DFT results

| Crystal | Symmetry | Functional | Remark | Result |
|---|---|---|---|---|
| BaCdOTe | P4/nmm | HSE06+D3 | - | computed band gap 0.37 eV |
| Sc17NbMo3O36 | #1 | DFT (r2SCAN) | the magnetic order is undecided | largest atomic moment 0.50 μB; magnetisation 0.04 T; lead of parallel spins over the best other order 0.0 meV per magnetic atom |
| RaBe(AsO4)F | #9 | r2SCAN+rVV10 | - | density 5.96 g/cm³; energy above competing phases -50 meV/atom; cohesive energy 5.27 eV/atom |
| Sc4SeS2 | #166 | DFT (r2SCAN) | - | shear modulus 47 GPa; Young's modulus 120 GPa |